We ran r2SCAN with semicore states on an O atom (bonded to 1 In and 3 Zn at 2.00 to 2.14 Å) in InGaZnO4 (amorphous, low density, 5.53 g/cm³) (quenched structure 1, no defects) (remark: such values missed their lab check; a learned potential made the glass) and found that its NQCC C_Q for ¹⁷O is 3.11 MHz.

When the point defect Cu_{Hf} in HZO (Pc) (spin magnetic moments of 4 and 3 μB in charge states +1 and 0, respectively) is calculated with DFT (r2SCAN) (remark: one charge is never the lowest (negative U); the same atoms are lower as another defect; the spin is unsure; one charge would lose its carrier to a band; the host also self-traps holes; such energies were too low in their lab check), the vertical hole photoionization energy of the defect in charge state +1 is 0.48 eV.

We ran binary-encounter-Bethe (BEB) theory on Hartree-Fock orbitals with an ωB97M-V threshold on gaseous Ir(CO)(PF3) (name: carbonyl(trifluorophosphine)iridium) (remark: not checked against measurements; Hartree-Fock's electronic state may differ from DFT's) and found that its peak value of the total electron ionisation cross-section Q_ion is 13.4 Å² and its electron ionization (EI) cross-section peak energy is 92 eV.

We ran ωB97M-V/SMD//B3LYP-D4 with 12 explicit outer waters on the aqueous half-reaction [Cu(C3H4N2)2(H2O)4]²⁺ + e⁻ ⇌ [Cu(C3H4N2)2]⁺ + 4 H2O (ligand, in any protonation state: pyrazole) (remark: the method's mean absolute error on like measurements is 0.19 V) and found that its standard potential E° vs. SHE is 0.15 V.

We ran r2SCAN+rVV10 on polar orthorhombic (Pca21) Hf0.5Zr0.5O2 (clamped to the polar phase's (111) plane at -3% biaxial strain, in its own lowest orientation, one quasi-random Hf16Zr16O64 cell) (remark: not checked against measurements) and found that its shortest lattice parameter of the pseudocubic cell is 4.997 Å, its intermediate-length cell edge in the pseudocubic setting is 5.010 Å and its longest pseudocubic lattice constant is 5.178 Å.

We ran LAK + defect scattering theory on the point defect Pt_{W} in tungsten disilicide (I4/mmm) (remark: not checked against measurements; only the initial slope, as a whole at.% may add far less) and found that its average residual resistivity per at.% over crystal directions, dilute limit is 132 μΩ cm per at.%.

When the V_{N}–V_{Si} pair in beta-silicon nitride (on N bonded to 3 Si at 1.73 Å on average, magnetization 3 μB per cell at charge +2 and 2 μB per cell at charge +1) is calculated with HISS (remark: the same atoms are lower as another defect; the spin is unsure), the total mass-weighted distortion ΔQ (+2/+1) is 1.07 amu^½ Å and the maximum displacement of any atom between the q = +2 and q = +1 geometries is 0.11 Å.

We ran harmonic transition-state theory on RPBE//rev-vdW-DF2 on the reaction cyclo[C(CF3)CHC(CF3)OSiHO]* → cyclo[C(CF3)CHC(CF3)OSiO]* + H* on Ir(211) (remark: the saddle is mainly another motion than the bond's breaking) and found that its log10(k_f/s⁻¹) at 200 °C is 8.3, its log10(k_f/s⁻¹) at 300 °C is 9.1, its log10(k_f/s⁻¹) at 400 °C is 9.7 and its log10 of the reverse rate constant in s⁻¹ at 300 °C, per site at unit coverages is 3.1.

We ran binary-encounter-Bethe (BEB) theory on Hartree-Fock orbitals with an ωB97M-V threshold on gaseous InH2(NH3) (name: amminedihydridoindium) (remark: not checked against measurements) and found that its peak value of the total electron ionisation cross-section Q_ion is 8.52 Å² and its electron ionization (EI) cross-section peak energy is 68 eV.

When the silylation channel of the gas-phase CrO2Cl2 + SiH4 reaction leading to CrO2(SiH3)Cl + HCl is calculated with transition-state theory with Eckart tunneling on PBE0-D3(BJ)//ωB97X-D3(BJ) (remark: not checked against measurements; a lower saddle may exist), the log10 rate constant (cm3 molecule-1 s-1, 100 °C, high-P limit) is -33.5, the log10 rate constant (cm3 molecule-1 s-1, 200 °C, high-P limit) is -29.1, the log10 rate constant (cm3 molecule-1 s-1, 300 °C, high-P limit) is -26.3 and the log10 rate constant (cm3 molecule-1 s-1, 400 °C, high-P limit) is -24.2.

When an O atom (bonded to 3 In and 1 Zn; 3.09 Å from the defect) at an O vacancy holding two H (charge 0; as two H on metals; the missing O was bonded to 3 In; nearest metals In at 2.0 Å, In at 2.2 Å, In at 2.5 Å, Zn at 2.6 Å and In at 3.6 Å) in amorphous oxide with a metal composition of In:Ga:Zn = 3:1:1 is calculated with HSE06 on r2SCAN geometries (remark: such values missed their lab check; a learned potential made the glass; the sign means little, as η is near 1), the NQCC C_Q for ¹⁷O is -2.04 MHz.

When hexagonal 2H-MoS2 (P63/mmc) with Mo sites 4.17% occupied by V (7.7×10²⁰ dopants/cm³) (bulk layered compound, periodic impurities in the neutral charge state, lattice vectors from r2SCAN+rVV10 before doping, SOC off) is calculated with r2SCAN on r2SCAN+rVV10 geometries (remark: not checked against measurements), the valence band maximum minus Fermi energy for the pristine crystal with an equal number of holes in the rigid-band picture is 0.382 eV and the electronic density of states at E_F from the undoped band structure, held rigid with the same number of valence band holes is 3.4e+21 per eV per cm³.

When the point defect Ni_{i} in molybdenum disilicide (I4/mmm) is calculated with DFT (r2SCAN), the net Bader charge of nickel is -2.28 e, the Ni site moment, m(Ni) is 0.0 μ_B, the Ω_rel is 16.0 Å3, the closest Ni-Si contact is 2.05 Å and the closest Ni-Mo contact is 2.59 Å.

When the reaction MoCp(CO)2(NO)* → Mo(CO)2(NO)* + (Cp)* on Mo(110) precovered with 4.6 H per nm² (1.75 nm² cell) is calculated with harmonic transition-state theory on optB88-vdW//rev-vdW-DF2 (remark: the same calculation in rev-vdW-DF2 missed its lab check on clean surfaces' barriers; DFT didn't follow the whole path; may be too fast, as any rise to the separated fragments isn't counted), the log10(k_f/s⁻¹) at 200 °C is -14.9, the log10(k_f/s⁻¹) at 300 °C is -9.9, the log10(k_f/s⁻¹) at 400 °C is -6.4 and the log10 of the reactive sticking coefficient at 300 °C, neglecting site blocking by the layer is 0.0.

We ran HISS on the N_{O}–H_{i} pair in monoclinic hafnium oxide (on O bonded to 3 Hf at 2.08 Å on average, magnetization 1 μB per cell at charge +1 and 0 μB per cell at charge 0) (remark: one charge is never the lowest (negative U); such values missed their lab check) and found that its vertical emission energy for radiative electron capture at charge state +1 is 3.35 eV and its optical ionization energy (vertical) for electron detrapping from charge 0 is 6.19 eV.

We ran ωB97M-V//ωB97X-D3(BJ) on the gas-phase ion-pair dissociation e⁻ + C4H2 → CHCCC⁺ + H⁻ + e⁻ (parent molecule: butadiyne) (remark: not checked against measurements; unsure, as CCSD(T) disagrees) and found that its thermodynamic threshold (T = 0 K) is 14.67 eV.

When the reaction Al(C2H5)* + F* + C2H6(g) → Al(C2H5)2* + HF(g) at a top Al atom (originally bonded to 2 O and 2 F) on amorphous Al2O3 (7.2 F nm⁻²) (lateral cell area of 1.11 nm²) is calculated with r2SCAN+rVV10 (remark: not checked against measurements; a state may be metastable; one patch of a glass that a learned potential made; the surface is metastable, as it has a lower form), the reaction energy for uptake of the ligand is 2.49 eV.

When a Ga atom (bonded to 4 O; 3.20 Å from the defect) at an O vacancy holding one H (charge +1; as H on metal; the missing O was bonded to 3 Ga; nearest metals Ga at 1.8 Å, Ga at 2.0 Å, Ga at 2.3 Å, Zn at 3.2 Å and Ga at 3.3 Å) in non-crystalline Ga-Zn oxide of metal composition Ga:Zn = 2:1 is calculated with DFT (r2SCAN) (remark: such values missed their lab check; a learned potential made the glass), the C_Q (e²qQ/h) of ⁷¹Ga is 18.3 MHz and the EFG asymmetry parameter η is 0.29.

When the reaction HfCl4 → HfCl3* + Cl* at a full inhibitor layer of acetylacetone (enol) (bound by Hacac + OH* → C5H7O2* + H2O; 2.8 per nm²) on Co native oxide surface model: wurtzite CoO(0001), 5.7 OH/nm², all bridging (lateral cell area: 1.40 nm²) is calculated with HSE06-D3(BJ)//r2SCAN+rVV10 (remark: not checked against measurements; other bonds change too), the energy change of reaction from isolated reactants to adsorbed products is -2.78 eV.

When wurtzite-type AlN doped with silicon on 2.08% of the cation sites and carbon on 2.08% of the anion sites (fully relaxed, single Al47SiCN47 SQS, single domain) is calculated with hybrid DFT (HSE06) (remark: not checked against measurements), the elastic modulus C11 is 408 GPa, the elastic modulus C12 is 140 GPa, the elastic modulus C13 is 109 GPa, the elastic modulus C33 is 381 GPa and the elastic modulus C44 is 123 GPa.

When gaseous Y(CH3)Cl2 is calculated with ωB97X-D3(BJ), the net dipole moment is 1.46 D.

We ran ωB97M-V//r2SCAN+rVV10 on the reaction Ga(CH3)3(g) + H* → Ga(CH3)2* + CH4(g) (exchange with a surface group; the molecule's C atom bonds to the surface group's H atom, and the rest of the molecule stays on the surface) at a surface N atom on GaN(000-1) with adsorbed H (3/4 ML H, 1.05 nm² supercell) (remark: not checked against measurements) and found that its activation energy from the adsorbed state is 1.67 eV, its apparent barrier referenced to separated reactants is -0.16 eV and its backward barrier from the adsorbed products is 1.02 eV.

We ran HISS on a near-interface Si dangling bond with three C back-bonds at SiO2/4H-SiC(1-100) (0.3 Å on the 4H-SiC side of interface 1) (remark: one site in one model; the same calculation in HSE06 failed its lab check) and found that its (+1/0) charge transition level above the VBM of 4H-SiC is 1.86 eV and its (0/-1) charge transition level above the VBM of 4H-SiC is 3.44 eV.

We ran scalar-relativistic MP2 on the chromium–nickel neutral-atom pair in isolation (CM-frame energies, classical scattering off the repulsive wall of the lowest electronic state found) (remark: not checked against measurements; less sure, as one determinant describes the pair poorly; far from CCSD(T), as second order isn't enough) and found that its momentum transfer cross-section σ_mt at a collision energy of 100 eV is 2.98 Å², its momentum transfer cross-section σ_mt at a collision energy of 300 eV is 1.88 Å², its momentum transfer cross-section σ_mt at a collision energy of 1000 eV is 1.03 Å² and its momentum transfer cross-section σ_mt at a collision energy of 3000 eV is 0.542 Å².

We ran r2SCAN ΔSCF on r2SCAN+rVV10 geometries on a B atom (in BCl2; bonded to 2 Cl, and to 2 Ru of the surface) of reacted BCl3 (split into BCl2 (on Ru) and Cl (on Al and Ru)) on bare RuAl(110) (coverage 1.00 per nm²) (remark: its lab check passed, but had no case like this; other products may be lower) and found that its BE(B 1s) relative to the Fermi edge with single-line experimental calibration is 190.58 eV.

When a surface Si atom (bonded to F and 2 Si, and to N of the adsorbate; 1.4 Å below the adsorbate-free surface's top heavy atom) beside reacted pyridine (inserted into a surface Si-Si bond) on Si(100)-(2×1), with one F on each dimer atom (coverage 0.85 per nm²) is calculated with HSE06 ΔSCF on r2SCAN+rVV10 geometries (remark: other products may be lower), the silicon 2p3/2 ionisation energy referred to the adsorbate-free surface's vacuum level after calibration against a single measured line is 107.31 eV and the Si 2p3/2 CLS relative to the substrate component is 1.59 eV.

When GaEt3 adsorbed on bare wurtzite ZnO(10-10) (molecular adsorption, coverage 0.75 nm⁻²) is calculated with ωB97M-V//r2SCAN+rVV10 (remark: not checked against measurements), the ΔE_ads (negative means binding) is -2.13 eV.

We ran r2SCAN on r2SCAN+rVV10 geometries on a substrate-free ZrO2 film 8 cation layers thick, cut parallel to the (011) plane of the monoclinic P21/c crystal (exchange of one O for 2 Cl on both faces, 1 per face per 38 Å² cell) (remark: not checked against measurements) and found that its surface formation energy (mean of both faces, relative to the crystal and free HCl and H2O at 0 K) is 0.47 J m⁻², its E_rel w.r.t. bulk monoclinic P21/c, HCl(g) and H2O(g) at 0 K is 139.7 meV per cation, its energy of the exchange reaction between the bare film and HCl, evolving H2O, per O replaced by 2 Cl (negative if exothermic) is -2.645 eV and its magnitude of the vacuum potential step across the slab is 0.00 eV.

When wurtzite GaN with 25% Sc on the cation sublattice, the Sc atoms filling neighboring basal planes in turn (free of stress, Ga36Sc12N48 per cell, coherent 180° polarization switching through the hexagonal layered form) is calculated with DFT (PBEsol) (remark: the same calculation in r2SCAN+rVV10 missed its lab check; real films switch at far lower fields), the theoretical intrinsic coercivity from the steepest slope of the polarization-reversal path, forward is 34.7 MV/cm and the intrinsic coercive field for backward switching, from the steepest slope of the energy path is 34.7 MV/cm.

We ran PBEsol on rescaled r2SCAN geometries on a free-standing 1.07 nm thick (001) film of titanium disilicide (Fddd) (5-atomic-layer slab with an ordered overlayer of 5.1 O atoms per nm² adsorbed on its upper surface, axes chosen so that a < b < c) (remark: not checked against measurements) and found that its energy of adsorption per oxygen atom from 1/2 O2, negative when bound, neglecting zero-point vibrations is -3.60 eV.

When B–O hydrolysis assisted by H3PO4(aq) in borosilicate glass modeled as the B(OH)F–OSi(OH)3 cluster (with 3 extra explicit water molecules and 1 M etchant, via an associative route) is calculated with ωB97M-V/SMD//B3LYP-D4 (remark: this method missed its lab check; in ωB97M-V/SMD it lies below a neighboring minimum, so is no barrier from that side), the G_rel of the 2nd TS (H transfer, 25 °C, reference: reactants at infinite separation) is 8.1 kJ/mol.

We ran LAK with a full core hole on r2SCAN geometries on an O atom (of a hydroxyl; neighbours In at 2.16 Å (which has 6 O), In at 2.16 Å (6 O), Zn at 2.39 Å (5 O); H at 0.985 Å; 0.98 Å from the defect) at interstitial H (charge +1; as a hydroxyl; nearest metals Zn at 2.2 Å, In at 2.5 Å, In at 2.6 Å, In at 2.7 Å and In at 2.9 Å) in amorphous In-Ga-Zn oxide (In:Ga:Zn = 10:1:1) (1 eV broadening, energy scale calibrated to ZnO's measured peak) (remark: not checked against measurements; a learned potential made the glass) and found that its oxygen K-edge photoabsorption cross section at peak 1 of 2 is 1.22 Mb and its maximum cross-section σ_max of O K-edge absorption peak 2 of 2 is 0.75 Mb.